rev-vdW-DF2 run on low-cristobalite SiO2(101) (single-silanol coverage: 4.9 nm⁻²), band of the Si-O stretch of O bonded to Ga and Si (mixed with the Ga-O stretch of O bonded to Ga and Si; one mode per cell) at the reacting site before the step Ga-O-H* + HfCl4 → Ga-O-HfCl3* + HCl (earlier: GaMe3 binds at O-H and loses Me as CH4, then H2O replaces the grafted group's Me with OH, releasing CH4 (twice)), supercell cross-section 1.6 nm² (remark: such values missed their lab check in r2SCAN+rVV10) finished: harmonic frequency = 1029 cm^-1